DFT results

Q: What does LDA on r2SCAN+rVV10 geometries give for the 6-cation-layer rutile (P42/mnm) TiO₂(110) slab in vacuum (bare 2×1 supercell of 38 Å² with 2 Sm substituting for Ti and 1 O vacancy, dopants in cation layer 2 from the surface) (remark: the same calculation in r2SCAN+rVV10 missed its lab check)?
A: The segregation energy from the film's middle (negative if favorable) is -0.299 eV per Sm.

Task: estimate the one-shot HSE06 on r2SCAN+rVV10 orbitals and geometries result for a free-standing (001) slab of polar orthorhombic (Pca21) ZrO₂ with 6 cation layers (polar along c, 1×2 in-plane supercell, 2 ion pairs adsorbed (OH⁻ on the positive side, H⁺ on the negative side), 2 substitutional samarium on zirconium sites and 1 oxygen vacancy per 53 Å² supercell, dopants in the cation plane nearest the negative polar surface) (remark: the same calculation in r2SCAN+rVV10 missed its lab check; the doped film is only metastable with the dopants in the middle; includes a rearrangement of a face with the dopants in the middle).
Answer: segregation energy from the film's middle (negative if favorable) -0.349 eV per Sm